Computed values

formula	method	nearest-neighbour Mo_ads–N_surf distance [Å]	shortest Mo_ads–Mo_surf distance [Å]	nearest-neighbour P_ads–Mo_surf distance [Å]	internal Mo-N bond length of the adsorbate [Å]	longest N–H bond in the adsorbed species [Å]	internal Mo-P bond length of the adsorbate [Å]
Mo(NH3)P adsorbed on the Mo/N-terminated (001) surface of β-Mo2N	rev-vdW-DF2	2.00	2.30	2.54	2.27	1.03	2.42